At the r2SCAN+rVV10 level, a top Ti atom (originally bonded to 5 O) carrying 2 CH3COO (the surface has 2 H on its O atoms) on bare anatase TiO₂(101) (A = 1.55 nm² per surface cell) (remark: a state may be metastable) shows a Bader charge of the Ti atom of 2.35 e, a summed ligand Bader charge of -1.32 e, an outward shift of the Ti atom of 0.10 Å, a minimum bond length of the Ti atom to the surface of 1.86 Å and a number of remaining Ti–surface bonds of 4.